A C atom (bonded to H and 2 C; one of 3 alike) of intact adsorbed HfCp(NMe2)3 on hydroxylated m-ZrO$_{2}$(-111) slab with 4.5 bridge-bonded OH per nm² of surface (coverage 0.75 per nm²) was studied in HSE06 ΔSCF on r2SCAN+rVV10 geometries (remark: not checked against measurements; partly dissociated, with a bond stretched by over 18%; at best metastable, as a reacted form is lower; a bond of the surface opens), where its ΔE$_{B}$(C 1s) vs. C bonded to H, 2 C and Hf in HfCp(NMe2)3(g) equals -1.75 eV. Within hybrid DFT (HSE06), the Na$_{\mathrm{i}}$–Ge$_{\mathrm{Si}}$ pair in alpha-quartz O$_{2}$Si (space group P3$_{2}$21) (net spin 0 μB at charge +1 and 1 μB at charge 0, in a metastable form at charge +1) (remark: one charge is never the lowest (negative U)) is found to have an ε(+/0) − E$_{v}$ of 5.74 eV and an E$_{c}$ − ε(+/0) of 2.08 eV. Within harmonic transition-state theory on rev-vdW-DF2, the reaction Mo(CH2CHCH2)Cp(CO)2* + O* → Mo(CH2CHCH2)(CO)2* + cyclo[CH(O)CHCHCHCH]* on Mo(111) (remark: this method missed its lab check on barriers; the barrier may be far too high, as the path may not begin at the reactant's lowest pose; only an estimate, as no saddle converged) is found to have a common logarithm of the rate constant of the forward reaction in s⁻¹ per site, at 200 °C and unit coverages of -6.9, a common logarithm of the rate constant of the forward reaction in s⁻¹ per site, at 300 °C and unit coverages of -3.3, a common logarithm of the rate constant of the forward reaction in s⁻¹ per site, at 400 °C and unit coverages of -0.7 and a log10(k$_{rev}$/s⁻¹) at 300 °C, per site at unit coverages of 0.8. A bismuth-for-aluminum substitution in alpha-aluminum oxide (charge +2, no free-carrier scattering, 1e20 defects/cm³) was studied in PBEsol (partly with r2SCAN force constants) + T-matrix and Boltzmann transport (remark: the same calculation in r2SCAN missed its lab check on dopants that give free carriers; the defect's scattering is probably a little low), where its mean phonon-defect scattering rate τ⁻¹ at a frequency of 2 THz equals 8.1 ns⁻¹, its mean phonon-defect scattering rate τ⁻¹ at a frequency of 3 THz equals 230 ns⁻¹, its mean phonon-defect scattering rate τ⁻¹ at a frequency of 4 THz equals 380 ns⁻¹, its mean phonon-defect scattering rate τ⁻¹ at a frequency of 6 THz equals 110 ns⁻¹, its mean phonon-defect scattering rate τ⁻¹ at a frequency of 8 THz equals 130 ns⁻¹ and its mean phonon-defect scattering rate τ⁻¹ at a frequency of 12 THz equals 180 ns⁻¹. Within PBEsol on r2SCAN+rVV10 geometries, a shorted capacitor of polar (Pca21) HfO2 (111) between Cr(111) electrodes (6 cation planes thick, bcc Cr strained to fit the film, abrupt single-domain model, polarization counted from cubic fluorite) (remark: not checked against measurements; the electrode is strained by up to 5.6%; sensitive to spin) is found to have an E$_{z}$ in the film (+z along the out-of-plane polarization) of 2.8 MV/cm. Within rev-vdW-DF2, an ordered monolayer of the amine C6H7N (R-NH2 → RNH2*, R = phenyl) on bare Rh(111) (4.02 molecules per nm², 2 per cell) (remark: this kind of calculation missed its lab check; such changes were mostly too negative) is found to have an overlayer-induced change in work function ΔW of -2.47 eV. The V$_{\mathrm{O}}$–Ti$_{\mathrm{Hf}}$ pair in HfO$_{2}$ (space group Pca2$_{1}$) (charge -2, spin 1, on the O site with 4 Hf at a mean 2.18 Å, about C1 symmetry, nucleus: Ti with 6 O at 2.19 to 2.36 Å, part of the defect and with the most spin) was studied in PBEsol on HSE06 geometries (remark: transition-metal guests' couplings missed their lab check; the electron may be partly the host's own; the orbital term is left out, and may be large), where its ⁴⁷Ti anisotropic hyperfine coupling b (A∥ = a + 2b) equals -2.87 MHz. Within LAK on r2SCAN geometries, an O atom (bonded to 4 In; 3.16 Å from the defect) at interstitial H (charge -1; as H on metal; nearest metals In at 2.0 Å, In at 2.0 Å, Ga at 3.0 Å, Ga at 3.2 Å and In at 3.5 Å) in amorphous indium gallium oxide with an atomic In:Ga ratio of 2:1 (remark: such values missed their lab check; a learned potential made the glass; usually not the lowest form at this charge; includes a lasting rearrangement of the glass) is found to have a C_Q (e²qQ/h) of ¹⁷O of 1.96 MHz.